compound  system  functional  remark  result
clean Si(111) 2×2, adatom/rest-atom reconstructed  C atom (in C2H6Ga; bonded to 3 H and Ga; one of 2 alike) of reacted GaMe3 (split into C2H6Ga (on Si) and CH3 (on Si)), at a coverage of 0.65/nm²  r2SCAN on r2SCAN+rVV10 geometries  the real surface's full reconstruction is left out; other products may be lower  ground-state QTAIM charge of C -0.40 e; Bader charge of C with the core hole (hole charge included) -1.23 e; Bader electrons gained by the adsorbate upon core-hole creation (overestimates the charge transfer) 0.35
amorphous In-Ga oxide (In:Ga = 1:5)  O atom (neighbours Ga at 1.84 Å (which has 4 O), Ga at 1.90 Å (5 O), In at 2.15 Å (5 O)), defect-free, quenched sample 8, 1 eV broadening, energy scale calibrated to ZnO's measured peak  LAK with a full core hole on r2SCAN geometries  not checked against measurements; a learned potential made the glass  O K-edge σ<sub>abs</sub> at peak 1 of 4 1.09 Mb; O K-edge XANES peak height (absolute cross section, 2nd of 4 peaks) 0.64 Mb; O K-edge XANES peak cross-section (peak 3 of 4) 0.79 Mb; O K-edge absorption cross section at the 4th of 4 peaks 0.52 Mb